Calculated properties

compound  symmetry  case  theory  remark  result
3C-carborundum  -  substitutional rhodium impurity at the silicon site, net spin moment: 1 μB for charge 0, 2 μB for charge -1  DD-r2SCAN  such barriers missed their lab check, and real ones can be far lower  classical capture barrier from the configuration-coordinate curves (electron capture at charge 0) 0.00 eV; Marcus capture barrier (electron capture at charge 0) 0.00 eV
BPSG dielectric containing three boron and two phosphorus atoms per 14 silicon atoms (represented by Si28B6P4O75)  -  reaction P-O + CH3OH → P-OCH3 + H-O of one molecule with one P-O bond, single site chosen for a low-energy product: bond length 1.57 Å, P under attack bound to 4 O, departing O bound to 1 P and 1 Si with a bond angle of 151°  r2SCAN+rVV10  the glass is a bond-switching model  zero-point correction to the energy of the molecule beside the bond before it reacts (relative to the free gas and the empty glass) 0.08 eV; zero-point correction to the reaction energy (from the free gas and the empty glass) 0.08 eV
amorphous In-Ga-Zn oxide (In:Ga:Zn = 2:3:1)  -  In atom (bonded to 5 O and 1 H; to 6 O without the defect; 2.23 Å from the defect) at an O vacancy with one H 2.1 Å away (charge -1; as H on metal; the missing O was bonded to 1 In and 2 Ga; the metals nearest to the vacant site are Ga at 1.6 Å, Ga at 1.6 Å, In at 2.3 Å, Ga at 3.5 Å and Ga at 3.8 Å)  HSE06 on r2SCAN geometries  such values missed their lab check, which had only other elements; a learned potential made the glass; metals trap two of the electrons, and in HSE06 such forms are almost never as stable as charge +1  quadrupole coupling C_Q of ¹¹⁵In 159 MHz
overlayer of Cl adatoms on the Al/Cu-terminated θ-phase CuAl2(101) surface  -  A = 1.41 nm²  rev-vdW-DF2  the surface itself rearranges; at best metastable in rev-vdW-DF2; lies above a mixture of thinner and denser layers in rev-vdW-DF2; may be far too high, as forms that rebuild the surface were set aside  work function (10.7 per nm²) 5.54 eV; mean Bader charge per adsorbate (10.7 per nm²) -0.74 e
a-SiO2 on a-InGaZnO4  -  O atom (bonded to 1 Si at 1.68 Å and 2 In at 2.11 to 2.29 Å; 2.8 Å from the defect's centre; 0.3 Å into the amorphous SiO2 from the interface) at an O vacancy with added Cl (charge +1; 1.5 Å into the amorphous InGaZnO4 from the interface) in a stack  PBEsol ΔSCF on HSE06 geometries  atoms' shifts narrowly missed their lab check; one small model of the interface; includes this model's interface dipole  core-level O 1s binding-energy shift (relative to the mean line inside the amorphous InGaZnO4 without the defect) 1.71 eV; initial-state part of the O 1s shift (relative to the mean line inside the amorphous InGaZnO4 without the defect) 1.20 eV; final-state (screening) part of the O 1s shift (relative to the mean line inside the amorphous InGaZnO4 without the defect) 0.51 eV
breaking of the Al-P bond in a cluster model of AlP, AlCl2(H2O)-PH2, on reaction with HCl in the aqueous phase  -  3 extra explicit H2O, [preassociated etchant] = 1 M, via initial coordination of the entering group to the metal  ωB97M-V/SMD//B3LYP-D4  this method missed its lab check; the metal has fewer neighbors than in many solids, so may react far more easily than its film; the metal may hold too few waters; ωB97M-V's barriers on metals are below measured ones  gas-phase electronic part of the Gibbs energy barrier at 25 °C 54.9 kJ/mol; continuum solvation part of the Gibbs energy barrier at 25 °C -9.8 kJ/mol; zero-point part of the Gibbs energy barrier at 25 °C 3.5 kJ/mol; thermal enthalpy part of the Gibbs energy barrier at 25 °C -2.4 kJ/mol; entropic (-TΔS) part of the Gibbs energy barrier at 25 °C 6.2 kJ/mol
Hf substituting for one Sc atom in the outermost atomic layer of Sc-terminated ScSi(010)  -  c < a < b setting  r2SCAN+rVV10 on rescaled rev-vdW-DF2 geometries  the same calculation in rev-vdW-DF2 missed its lab check on pure metals; run without spin, though it may be magnetic  substitution energy (Hf taken from solid Hf, Sc returned to solid Sc) 0.95 eV
molybdenum monophosphide  P-6m2  rhodium interstitial  PBEsol on r2SCAN geometries  not checked against measurements  solution energy (against bulk Rh) 4.63 eV